Task: estimate the r²SCAN+rVV10 result for C$_{10}$H$_{10}$Cl$_2$N$_2$Si [P$\bar{1}$].
Answer: mean Bader basin volume (N) 11.7 Å³, mean Bader basin volume (H) 6.9 Å³, mean Bader basin volume (Si) 4.0 Å³, mean Bader basin volume (C) 10.2 Å³ and mean Bader basin volume (Cl) 33.4 Å³

Q: What does r²SCAN give for K$_3$Ca$_2$SbO$_6$ [C2/m]?
A: The mean Bader basin volume (K) is 18.2 Å³, the mean Bader basin volume (Ca) is 11.9 Å³, the mean Bader basin volume (Sb) is 9.6 Å³ and the mean Bader basin volume (O) is 15.6 Å³.

Task: estimate the r²SCAN result for MgAl$_2$O$_4$ [Pnma].
Answer: mean Bader basin volume (Mg) 4.8 Å³, mean Bader basin volume (Al) 3.3 Å³ and mean Bader basin volume (O) 13.9 Å³

Q: What does r²SCAN+rVV10 give for Y$_8$As$_3$Se$_4$ [C2/m]?
A: The mean Bader basin volume (Y) is 18.5 Å³, the mean Bader basin volume (As) is 33.8 Å³ and the mean Bader basin volume (Se) is 31.5 Å³.